With r2SCAN, we obtain for Br2 Cl1 Cs1 Pb1 (P4/mmm) an average electron effective mass of 0.23 m_0. With PBEsol, we obtain for GeSi9 (R3m) (+2% uniaxial strain along [1-100]) (remark: doubtful: the k-points may have missed a band edge, or a crossing of bands) an average electron effective mass of 0.28 m_0. With GLLB-SC, we obtain for GaAlN2 (Pmn21) (+3% biaxial strain in the (100) plane, other dimensions held) an average electron effective mass of 0.25 m_0. With PBE+D3, we obtain for ε-GaTe (remark: doubtful) an average electron effective mass of 0.35 m_0. Calculations on ordered In0.5Ga0.5AlSe3 (Cm) (biaxially strained by +1.2% in the (001) plane) with r2SCAN yield an average electron effective mass of 0.27 m_0. With PBE, we obtain for As1 Hg1 In1 S3 (Cc) (biaxially strained by +1.5% in the (001) plane) (remark: doubtful) an average electron effective mass of 0.48 m_0. Calculations on As1 Ge1 P1 Zn1 (I212121) with PBE yield an average electron effective mass of 0.04 m_0. Calculations on ordered SnPtS3.5Se0.5 (Cm) (+3% strain applied along the [100] axis) with optB88-vdW yield an average electron effective mass of 0.57 m_0. Calculations on Cd1 Ga2 O6 Zn2 (R3m) (using the CdZn2In2O6 cell parameters) with r2SCAN yield an average electron effective mass of 0.15 m_0. Calculations on Ga1 O6 Sr2 Ta1 (I4/m) (+1% biaxial strain in (001), no Poisson relaxation) with mBJ yield an average electron effective mass of 1.72 m_0. With rev-vdW-DF2, we obtain for F1 Ge2 N1 (Pmn21) an average electron effective mass of 0.25 m_0. Calculations on ordered Mg0.4Zn0.6O (I-4m2) with vdW-DF-cx yield an average electron effective mass of 0.24 m_0.